HSE06 (partly with r2SCAN force constants) + T-matrix and Boltzmann transport gives the point defect Al_i in indium monophosphide (InP) (N_defect = 1e20 cm^-3, charge state +3, free-carrier scattering omitted) (remark: the same calculation in r2SCAN missed its lab check on dopants that give free carriers; the defect's scattering is probably a little low) a ⟨τ_ph-def⁻¹⟩ at 0.5 THz (IFC perturbation only) of 0.011 ns⁻¹, a ⟨τ_ph-def⁻¹⟩ at 1 THz (IFC perturbation only) of 0.65 ns⁻¹, a ⟨τ_ph-def⁻¹⟩ at 1.5 THz (IFC perturbation only) of 22 ns⁻¹, a ⟨τ_ph-def⁻¹⟩ at 2 THz (IFC perturbation only) of 90 ns⁻¹ and a ⟨τ_ph-def⁻¹⟩ at 3 THz (IFC perturbation only) of 64 ns⁻¹. PBEsol (partly with r2SCAN force constants) + T-matrix and Boltzmann transport gives the point defect H_i in β-trisilicon tetranitride (P6_3/m) (N_defect = 1e20 cm^-3, charge state -1, free-carrier scattering omitted) (remark: the same calculation in r2SCAN missed its lab check on dopants that give free carriers; the defect's scattering is probably a little low; this method makes the pure crystal's conductivity far too high) a ⟨τ_ph-def⁻¹⟩ at 2 THz (IFC perturbation only) of 0.45 ns⁻¹, a ⟨τ_ph-def⁻¹⟩ at 3 THz (IFC perturbation only) of 3.5 ns⁻¹, a ⟨τ_ph-def⁻¹⟩ at 4 THz (IFC perturbation only) of 5.6 ns⁻¹, a ⟨τ_ph-def⁻¹⟩ at 6 THz (IFC perturbation only) of 40 ns⁻¹, a ⟨τ_ph-def⁻¹⟩ at 8 THz (IFC perturbation only) of 74 ns⁻¹ and a ⟨τ_ph-def⁻¹⟩ at 12 THz (IFC perturbation only) of 75 ns⁻¹. HSE06 (partly with r2SCAN force constants) + T-matrix and Boltzmann transport predicts that the point defect Cu_i in germanium (Ge) (N_defect = 1e20 cm^-3, charge state +1, free-carrier scattering omitted) (remark: the same calculation in r2SCAN missed its lab check on dopants that give free carriers; rough, as an atom is too loosely held to be harmonic; rough, as it relaxed to another structure than r2SCAN's; that move may be an artifact of one k-point) has a ⟨τ_ph-def⁻¹⟩ at 0.5 THz (IFC perturbation only) of 0.022 ns⁻¹, a ⟨τ_ph-def⁻¹⟩ at 1 THz (IFC perturbation only) of 0.49 ns⁻¹, a ⟨τ_ph-def⁻¹⟩ at 1.5 THz (IFC perturbation only) of 7.3 ns⁻¹, a ⟨τ_ph-def⁻¹⟩ at 2 THz (IFC perturbation only) of 71 ns⁻¹, a ⟨τ_ph-def⁻¹⟩ at 3 THz (IFC perturbation only) of 16 ns⁻¹ and a ⟨τ_ph-def⁻¹⟩ at 4 THz (IFC perturbation only) of 25 ns⁻¹. PBEsol (partly with r2SCAN force constants) + T-matrix and Boltzmann transport gives As on O's site in wurtzite ZnO (P63mc) (neutral, 1 unpaired electron, 1e20 defects/cm³) (remark: the same calculation in r2SCAN missed its lab check; leaves out scattering by the defect's spin or reorientation; the longest shear waves are probably too slow; sensitive to a small gap between the defect's levels) a ⟨τ_ph-def⁻¹⟩ at 0.5 THz (IFC perturbation only) of 0.33 ns⁻¹ and a ⟨τ_ph-def⁻¹⟩ at 1 THz (IFC perturbation only) of 5.6 ns⁻¹. PBEsol (partly with r2SCAN force constants) + T-matrix and Boltzmann transport predicts that the point defect As_Ga in gallium mononitride (GaN) (defect conc. 1E20/cm³, charge 0) (remark: the same calculation in r2SCAN missed its lab check) has a ⟨τ_ph-def⁻¹⟩ at 1 THz (IFC perturbation only) of 0.23 ns⁻¹, a ⟨τ_ph-def⁻¹⟩ at 1.5 THz (IFC perturbation only) of 1.4 ns⁻¹, a ⟨τ_ph-def⁻¹⟩ at 2 THz (IFC perturbation only) of 6.5 ns⁻¹, a ⟨τ_ph-def⁻¹⟩ at 3 THz (IFC perturbation only) of 110 ns⁻¹, a ⟨τ_ph-def⁻¹⟩ at 4 THz (IFC perturbation only) of 65 ns⁻¹ and a ⟨τ_ph-def⁻¹⟩ at 6 THz (IFC perturbation only) of 49 ns⁻¹. HSE06 (partly with r2SCAN force constants) + T-matrix and Boltzmann transport gives the point defect Au_In in c-diindium trioxide (In(S6) site, q = +2, without phonon-carrier scattering, n_def = 1e20 cm⁻³) (remark: the same calculation in r2SCAN missed its lab check on dopants that give free carriers; the defect's scattering is probably a little low) a ⟨τ_ph-def⁻¹⟩ at 0.5 THz (IFC perturbation only) of 0.030 ns⁻¹, a ⟨τ_ph-def⁻¹⟩ at 1 THz (IFC perturbation only) of 0.41 ns⁻¹, a ⟨τ_ph-def⁻¹⟩ at 1.5 THz (IFC perturbation only) of 1.9 ns⁻¹, a ⟨τ_ph-def⁻¹⟩ at 2 THz (IFC perturbation only) of 5.7 ns⁻¹, a ⟨τ_ph-def⁻¹⟩ at 3 THz (IFC perturbation only) of 28 ns⁻¹ and a ⟨τ_ph-def⁻¹⟩ at 4 THz (IFC perturbation only) of 54 ns⁻¹. PBEsol (partly with r2SCAN force constants) + T-matrix and Boltzmann transport predicts that the point defect Ba_C in 3C-carborundum (N_defect = 1e20 cm^-3, charge state +4, free-carrier scattering omitted) (remark: the same calculation in r2SCAN missed its lab check on dopants that give free carriers; the defect's scattering is probably a little low; from a small supercell, whose images affect the defect strongly) has a ⟨τ_ph-def⁻¹⟩ at 2 THz (IFC perturbation only) of 0.62 ns⁻¹, a ⟨τ_ph-def⁻¹⟩ at 3 THz (IFC perturbation only) of 5.5 ns⁻¹, a ⟨τ_ph-def⁻¹⟩ at 4 THz (IFC perturbation only) of 190 ns⁻¹, a ⟨τ_ph-def⁻¹⟩ at 6 THz (IFC perturbation only) of 69 ns⁻¹, a ⟨τ_ph-def⁻¹⟩ at 8 THz (IFC perturbation only) of 190 ns⁻¹ and a ⟨τ_ph-def⁻¹⟩ at 12 THz (IFC perturbation only) of 200 ns⁻¹. HSE06 (partly with r2SCAN force constants) + T-matrix and Boltzmann transport gives the point defect Li_Ga in beta-gallium sesquioxide (C2/m) (tetrahedral Ga position, defect charge -2, defect conc. 1E20/cm³, carrier–phonon scattering omitted) (remark: the same calculation in r2SCAN missed its lab check on dopants that give free carriers; the defect's scattering is probably a little low; the change in the bonds probably reaches beyond the atoms calculated) a ⟨τ_ph-def⁻¹⟩ at 1.5 THz (IFC perturbation only) of 1.7 ns⁻¹, a ⟨τ_ph-def⁻¹⟩ at 2 THz (IFC perturbation only) of 7.6 ns⁻¹, a ⟨τ_ph-def⁻¹⟩ at 3 THz (IFC perturbation only) of 43 ns⁻¹, a ⟨τ_ph-def⁻¹⟩ at 4 THz (IFC perturbation only) of 96 ns⁻¹ and a ⟨τ_ph-def⁻¹⟩ at 6 THz (IFC perturbation only) of 99 ns⁻¹. PBEsol (partly with r2SCAN force constants) + T-matrix and Boltzmann transport gives the point defect N_i in elemental silicon (Si) (charge state q = 0, spin S = 1/2, defect density 1×10²⁰ cm⁻³) (remark: the same calculation in r2SCAN missed its lab check; leaves out scattering by the defect's spin or reorientation; from a small supercell, whose images affect the defect strongly) a ⟨τ_ph-def⁻¹⟩ at 1 THz (IFC perturbation only) of 0.097 ns⁻¹, a ⟨τ_ph-def⁻¹⟩ at 1.5 THz (IFC perturbation only) of 0.68 ns⁻¹, a ⟨τ_ph-def⁻¹⟩ at 2 THz (IFC perturbation only) of 6.8 ns⁻¹, a ⟨τ_ph-def⁻¹⟩ at 3 THz (IFC perturbation only) of 69 ns⁻¹, a ⟨τ_ph-def⁻¹⟩ at 4 THz (IFC perturbation only) of 95 ns⁻¹ and a ⟨τ_ph-def⁻¹⟩ at 6 THz (IFC perturbation only) of 99 ns⁻¹. r2SCAN + T-matrix and Boltzmann transport gives interstitial Mn in wurtzite AlN (P63mc) (charge +1, no free-carrier scattering, 1e20 defects/cm³) (remark: this method missed its lab check on dopants that give free carriers; the defect's scattering is probably a little low) a ⟨τ_ph-def⁻¹⟩ at 2 THz (IFC perturbation only) of 0.14 ns⁻¹, a ⟨τ_ph-def⁻¹⟩ at 3 THz (IFC perturbation only) of 0.65 ns⁻¹, a ⟨τ_ph-def⁻¹⟩ at 4 THz (IFC perturbation only) of 1.9 ns⁻¹, a ⟨τ_ph-def⁻¹⟩ at 6 THz (IFC perturbation only) of 13 ns⁻¹, a ⟨τ_ph-def⁻¹⟩ at 8 THz (IFC perturbation only) of 81 ns⁻¹ and a ⟨τ_ph-def⁻¹⟩ at 12 THz (IFC perturbation only) of 90 ns⁻¹. PBEsol (partly with r2SCAN force constants) + T-matrix and Boltzmann transport predicts that the point defect Zr_Ga in gallium monoarsenide (GaAs) (N_defect = 1e20 cm^-3, charge state +1, free-carrier scattering omitted) (remark: the same calculation in r2SCAN missed its lab check on dopants that give free carriers; the defect's scattering is probably a little low; from a small supercell, whose images affect the defect strongly) has a ⟨τ_ph-def⁻¹⟩ at 0.5 THz (IFC perturbation only) of 0.16 ns⁻¹, a ⟨τ_ph-def⁻¹⟩ at 1 THz (IFC perturbation only) of 3.9 ns⁻¹, a ⟨τ_ph-def⁻¹⟩ at 1.5 THz (IFC perturbation only) of 53 ns⁻¹, a ⟨τ_ph-def⁻¹⟩ at 2 THz (IFC perturbation only) of 95 ns⁻¹, a ⟨τ_ph-def⁻¹⟩ at 3 THz (IFC perturbation only) of 44 ns⁻¹ and a ⟨τ_ph-def⁻¹⟩ at 4 THz (IFC perturbation only) of 8.3 ns⁻¹. PBEsol (partly with r2SCAN force constants) + T-matrix and Boltzmann transport gives the point defect N_i in carbon (C) (Fd-3m) (N_defect = 1e20 cm^-3, charge state -1, free-carrier scattering omitted) (remark: the same calculation in r2SCAN missed its lab check on dopants that give free carriers; from a small supercell, whose images affect the defect strongly) a ⟨τ_ph-def⁻¹⟩ at 4 THz (IFC perturbation only) of 0.10 ns⁻¹, a ⟨τ_ph-def⁻¹⟩ at 6 THz (IFC perturbation only) of 0.60 ns⁻¹, a ⟨τ_ph-def⁻¹⟩ at 8 THz (IFC perturbation only) of 2.9 ns⁻¹, a ⟨τ_ph-def⁻¹⟩ at 12 THz (IFC perturbation only) of 18 ns⁻¹, a ⟨τ_ph-def⁻¹⟩ at 16 THz (IFC perturbation only) of 80 ns⁻¹ and a ⟨τ_ph-def⁻¹⟩ at 24 THz (IFC perturbation only) of 80 ns⁻¹. HSE06 (partly with r2SCAN force constants) + T-matrix and Boltzmann transport predicts that the point defect Ru_Si in zinc-blende Ge0.5Si0.5 (ordered host, 1×10²⁰ defects per cm³ in charge state 0) (remark: the same calculation in r2SCAN missed its lab check; from a small supercell, whose images affect the defect strongly; the real, disordered material conducts heat much less well) has a ⟨τ_ph-def⁻¹⟩ at 0.5 THz (IFC perturbation only) of 0.0040 ns⁻¹, a ⟨τ_ph-def⁻¹⟩ at 1 THz (IFC perturbation only) of 0.067 ns⁻¹, a ⟨τ_ph-def⁻¹⟩ at 1.5 THz (IFC perturbation only) of 0.39 ns⁻¹, a ⟨τ_ph-def⁻¹⟩ at 2 THz (IFC perturbation only) of 1.8 ns⁻¹, a ⟨τ_ph-def⁻¹⟩ at 3 THz (IFC perturbation only) of 71 ns⁻¹ and a ⟨τ_ph-def⁻¹⟩ at 4 THz (IFC perturbation only) of 49 ns⁻¹. HSE06 (partly with r2SCAN force constants) + T-matrix and Boltzmann transport predicts that the point defect Sn_Mg in magnesium monoxide (MgO) (N_defect = 1e20 cm^-3, charge state +2, free-carrier scattering omitted) (remark: the same calculation in r2SCAN missed its lab check on dopants that give free carriers; the defect's scattering is probably a little low) has a ⟨τ_ph-def⁻¹⟩ at 2 THz (IFC perturbation only) of 0.13 ns⁻¹, a ⟨τ_ph-def⁻¹⟩ at 3 THz (IFC perturbation only) of 0.71 ns⁻¹, a ⟨τ_ph-def⁻¹⟩ at 4 THz (IFC perturbation only) of 1.9 ns⁻¹, a ⟨τ_ph-def⁻¹⟩ at 6 THz (IFC perturbation only) of 9.4 ns⁻¹, a ⟨τ_ph-def⁻¹⟩ at 8 THz (IFC perturbation only) of 67 ns⁻¹ and a ⟨τ_ph-def⁻¹⟩ at 12 THz (IFC perturbation only) of 190 ns⁻¹. HSE06 (partly with r2SCAN force constants) + T-matrix and Boltzmann transport predicts that the point defect C_N in c-boron nitride (N_defect = 1e20 cm^-3, charge state -1, free-carrier scattering omitted) (remark: the same calculation in r2SCAN missed its lab check on dopants that give free carriers; the defect's scattering is probably a little low) has a ⟨τ_ph-def⁻¹⟩ at 3 THz (IFC perturbation only) of 0.00092 ns⁻¹, a ⟨τ_ph-def⁻¹⟩ at 4 THz (IFC perturbation only) of 0.0035 ns⁻¹, a ⟨τ_ph-def⁻¹⟩ at 6 THz (IFC perturbation only) of 0.023 ns⁻¹, a ⟨τ_ph-def⁻¹⟩ at 8 THz (IFC perturbation only) of 0.081 ns⁻¹, a ⟨τ_ph-def⁻¹⟩ at 12 THz (IFC perturbation only) of 0.46 ns⁻¹ and a ⟨τ_ph-def⁻¹⟩ at 16 THz (IFC perturbation only) of 2.6 ns⁻¹. HSE06 (partly with r2SCAN force constants) + T-matrix and Boltzmann transport gives W on B's site in cubic BAs (F-43m) (charge -1, W relaxed off the site, like an interstitial beside a vacancy, no free-carrier scattering, 1e20 defects/cm³) (remark: the same calculation in r2SCAN missed its lab check on dopants that give free carriers; rough, as its electronic state depends on the k-points; rough, as it relaxed to another structure than r2SCAN's; that move may be an artifact of one k-point) a ⟨τ_ph-def⁻¹⟩ at 1.5 THz (IFC perturbation only) of 1.2 ns⁻¹, a ⟨τ_ph-def⁻¹⟩ at 2 THz (IFC perturbation only) of 4.8 ns⁻¹, a ⟨τ_ph-def⁻¹⟩ at 3 THz (IFC perturbation only) of 72 ns⁻¹, a ⟨τ_ph-def⁻¹⟩ at 4 THz (IFC perturbation only) of 230 ns⁻¹, a ⟨τ_ph-def⁻¹⟩ at 6 THz (IFC perturbation only) of 170 ns⁻¹ and a ⟨τ_ph-def⁻¹⟩ at 8 THz (IFC perturbation only) of 140 ns⁻¹. HSE06 (partly with r2SCAN force constants) + T-matrix and Boltzmann transport gives the point defect H_O in rutile tin(IV) oxide (P4_2/mnm) (N_defect = 1e20 cm^-3, charge state +1, free-carrier scattering omitted) (remark: the same calculation in r2SCAN missed its lab check on dopants that give free carriers; the defect's scattering is probably a little low) a ⟨τ_ph-def⁻¹⟩ at 1.5 THz (IFC perturbation only) of 19 ns⁻¹, a ⟨τ_ph-def⁻¹⟩ at 2 THz (IFC perturbation only) of 150 ns⁻¹, a ⟨τ_ph-def⁻¹⟩ at 3 THz (IFC perturbation only) of 68 ns⁻¹, a ⟨τ_ph-def⁻¹⟩ at 4 THz (IFC perturbation only) of 42 ns⁻¹, a ⟨τ_ph-def⁻¹⟩ at 6 THz (IFC perturbation only) of 75 ns⁻¹ and a ⟨τ_ph-def⁻¹⟩ at 8 THz (IFC perturbation only) of 48 ns⁻¹. r2SCAN + T-matrix and Boltzmann transport gives the point defect Co_Al in alpha-aluminum(III) oxide (defect density 1e20 cm-3, -1 charge state, 3 unpaired spins, electron-phonon scattering not included) (remark: this method missed its lab check on dopants that give free carriers; the defect's scattering is probably a little low; leaves out scattering by the defect's spin or reorientation) a ⟨τ_ph-def⁻¹⟩ at 2 THz (IFC perturbation only) of 0.12 ns⁻¹, a ⟨τ_ph-def⁻¹⟩ at 3 THz (IFC perturbation only) of 0.62 ns⁻¹, a ⟨τ_ph-def⁻¹⟩ at 4 THz (IFC perturbation only) of 2.1 ns⁻¹, a ⟨τ_ph-def⁻¹⟩ at 6 THz (IFC perturbation only) of 17 ns⁻¹, a ⟨τ_ph-def⁻¹⟩ at 8 THz (IFC perturbation only) of 50 ns⁻¹ and a ⟨τ_ph-def⁻¹⟩ at 12 THz (IFC perturbation only) of 95 ns⁻¹. r2SCAN + T-matrix and Boltzmann transport predicts that the point defect Ta_Al in zinc-blende aluminum monophosphide (charge state 0, 2 unpaired spins, defect concentration 1e20 cm⁻³) (remark: this method missed its lab check; leaves out scattering by the defect's spin or reorientation) has a ⟨τ_ph-def⁻¹⟩ at 1 THz (IFC perturbation only) of 0.058 ns⁻¹, a ⟨τ_ph-def⁻¹⟩ at 1.5 THz (IFC perturbation only) of 0.32 ns⁻¹, a ⟨τ_ph-def⁻¹⟩ at 2 THz (IFC perturbation only) of 1.2 ns⁻¹, a ⟨τ_ph-def⁻¹⟩ at 3 THz (IFC perturbation only) of 10 ns⁻¹, a ⟨τ_ph-def⁻¹⟩ at 4 THz (IFC perturbation only) of 45 ns⁻¹ and a ⟨τ_ph-def⁻¹⟩ at 6 THz (IFC perturbation only) of 34 ns⁻¹. r2SCAN + T-matrix and Boltzmann transport predicts that the point defect Al_In in indium mononitride (InN) (defect conc. 1E20/cm³, charge 0) (remark: this method missed its lab check) has a ⟨τ_ph-def⁻¹⟩ at 0.5 THz (IFC perturbation only) of 0.0084 ns⁻¹, a ⟨τ_ph-def⁻¹⟩ at 1 THz (IFC perturbation only) of 0.13 ns⁻¹, a ⟨τ_ph-def⁻¹⟩ at 1.5 THz (IFC perturbation only) of 0.71 ns⁻¹, a ⟨τ_ph-def⁻¹⟩ at 2 THz (IFC perturbation only) of 2.4 ns⁻¹, a ⟨τ_ph-def⁻¹⟩ at 3 THz (IFC perturbation only) of 26 ns⁻¹ and a ⟨τ_ph-def⁻¹⟩ at 4 THz (IFC perturbation only) of 40 ns⁻¹. HSE06 (partly with r2SCAN force constants) + T-matrix and Boltzmann transport gives the point defect Be_Al in aluminium antimonide (AlSb) (N_defect = 1e20 cm^-3, charge state -1, free-carrier scattering omitted) (remark: the same calculation in r2SCAN missed its lab check on dopants that give free carriers; the defect's scattering is probably a little low) a ⟨τ_ph-def⁻¹⟩ at 0.5 THz (IFC perturbation only) of 0.0020 ns⁻¹, a ⟨τ_ph-def⁻¹⟩ at 1 THz (IFC perturbation only) of 0.053 ns⁻¹, a ⟨τ_ph-def⁻¹⟩ at 1.5 THz (IFC perturbation only) of 0.60 ns⁻¹, a ⟨τ_ph-def⁻¹⟩ at 2 THz (IFC perturbation only) of 4.9 ns⁻¹ and a ⟨τ_ph-def⁻¹⟩ at 3 THz (IFC perturbation only) of 8.0 ns⁻¹. r2SCAN + T-matrix and Boltzmann transport gives Si on Zn's site in ZnInGaO4 (R3m) (ordered model, charge +2, no free-carrier scattering, 1e20 defects/cm³) (remark: this method missed its lab check on dopants that give free carriers; the defect's scattering is probably a little low; the real, disordered material conducts heat much less well) a ⟨τ_ph-def⁻¹⟩ at 0.5 THz (IFC perturbation only) of 0.12 ns⁻¹, a ⟨τ_ph-def⁻¹⟩ at 1 THz (IFC perturbation only) of 2.5 ns⁻¹, a ⟨τ_ph-def⁻¹⟩ at 1.5 THz (IFC perturbation only) of 26 ns⁻¹, a ⟨τ_ph-def⁻¹⟩ at 2 THz (IFC perturbation only) of 160 ns⁻¹, a ⟨τ_ph-def⁻¹⟩ at 3 THz (IFC perturbation only) of 64 ns⁻¹ and a ⟨τ_ph-def⁻¹⟩ at 4 THz (IFC perturbation only) of 83 ns⁻¹. r2SCAN + T-matrix and Boltzmann transport gives F on P's site in zinc-blende GaP (F-43m) (neutral, F relaxed off the site, like an interstitial beside a vacancy, 1e20 defects/cm³) (remark: this method missed its lab check) a ⟨τ_ph-def⁻¹⟩ at 0.5 THz (IFC perturbation only) of 0.041 ns⁻¹, a ⟨τ_ph-def⁻¹⟩ at 1 THz (IFC perturbation only) of 0.81 ns⁻¹, a ⟨τ_ph-def⁻¹⟩ at 1.5 THz (IFC perturbation only) of 6.8 ns⁻¹, a ⟨τ_ph-def⁻¹⟩ at 2 THz (IFC perturbation only) of 68 ns⁻¹ and a ⟨τ_ph-def⁻¹⟩ at 3 THz (IFC perturbation only) of 74 ns⁻¹. HSE06 (partly with r2SCAN force constants) + T-matrix and Boltzmann transport predicts that the point defect B_Ga in gallium(III) antimonide (GaSb) (defect conc. 1E20/cm³, charge 0) (remark: the same calculation in r2SCAN missed its lab check) has a ⟨τ_ph-def⁻¹⟩ at 0.5 THz (IFC perturbation only) of 0.022 ns⁻¹, a ⟨τ_ph-def⁻¹⟩ at 1 THz (IFC perturbation only) of 0.50 ns⁻¹, a ⟨τ_ph-def⁻¹⟩ at 1.5 THz (IFC perturbation only) of 9.5 ns⁻¹, a ⟨τ_ph-def⁻¹⟩ at 2 THz (IFC perturbation only) of 47 ns⁻¹ and a ⟨τ_ph-def⁻¹⟩ at 3 THz (IFC perturbation only) of 37 ns⁻¹.